First-principles data

| Formula | Case | Method | Remark | Net Ir growth per cycle (100 °C) [atoms/nm²] |
|---|---|---|---|---|
| thermal ALD of Ir on Ir(111) from Ir(C2H4)2(acac), then N2H4 | doses: 10 Pa for 2 s then 100 Pa for 10 s, with 5 s purges, acac: acetylacetonate | a mean-field microkinetic model on rev-vdW-DF2 (worse than guessing on published processes) | this model missed its lab check; the model has no sink for the precursor's carbon, so any that stays limits growth; no growth of Ir, with solid C favoured; that may be false, as this functional puts deposition too far uphill; not yet steady | 0.034 |